First-principles data

With PBE, we obtain for monoclinic Al6P3Sb2As in C2 an enthalpy of formation of -0.39 eV/atom.

Calculations on cubic ordered HgTe0.75Se0.25 in P-43m with PET-OMat-S+D3(BJ) (machine-learned potential) yield an enthalpy of formation of -0.10 eV/atom.

With SevenNet-l3i5 (machine-learned potential), we obtain for tetragonal CuSnO2 in P4mm (remark: doubtful: it includes the strain energy of another functional's geometry) an enthalpy of formation of -0.85 eV/atom.

With PBEsol, we obtain for monoclinic Pb9Cd3Se4S2Te6 in C2/m an enthalpy of formation of -0.42 eV/atom.

With PBE, we obtain for Li4Zn4AsP3 in P-43m an enthalpy of formation of -0.55 eV/atom.

With r²SCAN, we obtain for monoclinic Ti2CoCu in P21/m (remark: doubtful: it includes the strain energy of another functional's geometry) an enthalpy of formation of -0.06 eV/atom.

Calculations on monoclinic CdGeZn2Sn2O8 in C2/m with r²SCAN (remark: doubtful: it includes the strain energy of another functional's geometry) yield an enthalpy of formation of -1.51 eV/atom.

Calculations on orthorhombic NiGe in Pnma with WC yield an enthalpy of formation of -0.30 eV/atom.